Simulation summary

Calculations on an F atom (bonded to C; one of 6 alike) of intact adsorbed hexafluoroacetylacetone (enol) on aminated monoclinic HfO2(001), with 3.8 bridging NH2 and 3.8 bridging OH per nm² (coverage 0.95 per nm²) with PBEsol ΔSCF on r²SCAN+rVV10 geometries (remark: its lab check passed, but had no case like this; the surface is metastable, as it has a lower form; at best metastable, as a reacted form is lower; a bond of the surface opens) yield a core-level F 1s binding energy (from the vacuum level of the adsorbate-free surface, calibrated to one measured line) of 692.57 eV.
Calculations on a perovskite cell of 8 CaTiO3 units with co-substitution of 6 Ca by Ba and 6 Ti by Hf (one quasi-random cell, stress-free, space group P1) with DD-PBE0 on r²SCAN+rVV10 geometries (remark: not checked against measurements) yield a calculated band gap of 4.89 eV.
Calculations on CF2 adsorbate on the clean (110) face of rutile-structured GeO2 (coverage 0.93 per nm², intact) with r²SCAN+rVV10 (remark: not checked against measurements; depends on the slab's thickness) yield an adsorption energy (negative if bound) of -2.22 eV.
With r²SCAN ΔSCF on r²SCAN+rVV10 geometries, we obtain for an N atom (bonded to 2 H and C, and to Si of the surface) of intact adsorbed BuNH2 on a-SiO2 (4.1 F/nm²) (coverage 0.69 per nm²) (remark: not checked against measurements; one small patch, and a learned potential made the glass; the surface is metastable, as it has a lower form) a core-level N 1s binding-energy shift (relative to N bonded to 2 H and C in gaseous BuNH2) of 2.54 eV, an initial-state part of the N 1s shift (relative to N bonded to 2 H and C in gaseous BuNH2) of 3.84 eV and a final-state (screening) part of the N 1s shift (relative to N bonded to 2 H and C in gaseous BuNH2) of -1.30 eV.
With r²SCAN+rVV10, we obtain for an unsupported 6-cation-layer HfO2 (001) slab cleaved from the antipolar Pbca phase (indexed on a 10.0 × 5.2 × 5.0 Å cell, bare, doped with 2 Al for Hf and 1 O vacancy per 52 Å² cell, dopants in the middle layers) (remark: not checked against measurements; the doped film is only metastable) a solution energy (taking up corundum and giving off monoclinic HfO2) of 1.473 eV per Al and a magnitude of the change on doping in the vacuum-level step of 0.42 eV.
With PBEsol, we obtain for the band of the umbrella of CH3 bonded to N (one mode per cell) at the reacting site after the step SiMe3(NMe2) → SiMe3* + NMe2* on clean Au(111) surface (1.2 nm² cell) (remark: not checked against measurements; the real surface's full reconstruction is left out; the product may have lower forms) an infrared intensity (per cell, field normal to the surface) of 0.0 km/mol.
With ωB97M-V/SMD//B3LYP-D4 with 12 explicit outer waters, we obtain for the aqueous equilibrium [Mn(SO4)(H2O)5] ⇌ [Mn(SO4)(OH)(H2O)4]⁻ + H⁺ (ligand, in any protonation state: sulfate) (remark: this method missed its lab check; the method's mean absolute error on like measurements is 1.6 log units) a pKa at 25 °C of 11.5 and a standard Gibbs energy of reaction at 25 °C of 65.7 kJ/mol.
With RPBE//rev-vdW-DF2, we obtain for Ru(dmbd)(CO)3 adsorbed on Al-terminated RuAl(100) precovered with 1.2 dmbd per nm² (1.61 nm² cell, dmbd: 2,3-dimethylbutadiene) (remark: the same calculation in rev-vdW-DF2 missed its lab check on clean surfaces) an adsorption energy (negative if bound) of 0.23 eV.
With optB88-vdW//rev-vdW-DF2, we obtain for the reaction ScCp2Cl* → Sc(cyclo[CCHCHCHCH])CpCl* + H* on Al/Sc-terminated Al3Sc(111) precovered with 10.3 Sc per nm² (2.03 nm² cell) (remark: the same calculation in rev-vdW-DF2 missed its lab check on clean surfaces' barriers; the surface itself rearranges) an energy of the transition state relative to the gas-phase reactant of -3.24 eV.
With r²SCAN with semicore states, we obtain for an O atom (bonded to 2 In and 2 Zn at 1.89 to 2.21 Å) in a-InGaZnO (In:Ga:Zn = 3:1:1) (defect-free, quenched sample 6) (remark: such values missed their lab check; a learned potential made the glass) a quadrupole coupling C_Q of ¹⁷O of 1.61 MHz.
With TASK on r²SCAN geometries, we obtain for ZnSe (F-43m) with Ga on 1.56% of the Zn sites (3.4×10²⁰ cm⁻³) (periodic array of neutral dopants, at the undoped r2SCAN lattice, no spin-orbit coupling) (remark: not checked against measurements; its carriers are neither clearly free nor bound; the conduction band edge is ill-defined) a shift on doping of the lowest level into which the conduction band edge splits (majority spin) of -0.295 eV, a spectral weight of the lowest level into which the conduction band edge splits (majority spin) of 53 %, a shift on doping of the second-lowest level into which the conduction band edge splits (majority spin) of 0.219 eV and a spectral weight of the second-lowest level into which the conduction band edge splits (majority spin) of 46 %.
Calculations on an O atom (of a hydroxyl; neighbours Zn at 2.01 Å (which has 5 O), Zn at 2.09 Å (6 O), Zn at 2.40 Å (6 O); H at 0.965 Å; 0.97 Å from the defect) at interstitial H (charge -1; as a hydroxyl; nearest metals Zn at 2.4 Å, Zn at 2.6 Å, Ga at 2.7 Å, In at 2.7 Å and In at 3.0 Å) in a-InGaZnO (In:Ga:Zn = 3:2:1) with LAK on r²SCAN geometries (remark: such values missed their lab check; a learned potential made the glass; metals trap two of the electrons, and in HSE06 such forms are almost never as stable as charge +1; includes a lasting rearrangement of the glass) yield a quadrupole coupling C_Q of ¹⁷O of -6.77 MHz and a field-gradient asymmetry η of 0.23.
With HSE06, we obtain for an interstitial nickel atom (Ni_i) in sapphire (Al2O3) (net spin 2 μB at charge +2 and 1 μB at charge +1) a mass-weighted displacement ΔQ between the charge states (+2/+1) of 1.43 amu^½ Å and a largest displacement of an atom between the charge states (+2/+1) of 0.16 Å.
With r²SCAN molecular dynamics, we obtain for the recoil ejection of Al from the surface of initially clean Al(110) surface with O at a coverage of 1.1 × 10¹⁴ cm⁻² (kick along the outward normal to the Al atom, which has 6 Al-Al and 1 Al-O bonds to the surface and lies 0.43 Å below the highest atom, 0.90 nm² cell at 0 K, one trajectory after a recoil of 5.551 eV) a kinetic energy of the Al along the normal (at 73.67 fs) of 1.21 eV, a kinetic energy of the Al along the normal (at 91.44 fs) of 0.91 eV and a kinetic energy of the Al along the normal (at 112.44 fs) of 0.71 eV.
With HSE06, we obtain for La on Zr's site next to interstitial H in HfZrO4 (Pc) (polar orthorhombic phase, Hf and Zr in alternate (001) planes, charge -1, spin 1/2, about C1 symmetry, nucleus: Zr with 7 O at 2.12 to 2.38 Å and 1 H at 2.43 Å, with the most spin) (remark: hardly checked against measurements for such a metal; this charge is never the stable one; the orbital term is left out, and may be large; the isotropic part lacks core polarization) an axial ⁹¹Zr hyperfine coupling b (A∥ = a + 2b) of -12.3 MHz.
With rev-vdW-DF2, we obtain for decomposition of adsorbed SiH3SiH2 to adsorbed SiH3 and adsorbed SiH2 on Si/Ti-terminated Ti5Si3(0001) (remark: the program warned about an electronic state; an earlier saddle may be higher) a Si-Si distance in the transition state (breaking bond) of 4.28 Å, a magnitude of the transition state's imaginary frequency (rigid slab) of 66 cm-1, a net Bader charge on the adsorbate in the transition state of -0.95 e and a zero-point correction to the forward barrier of -0.06 eV.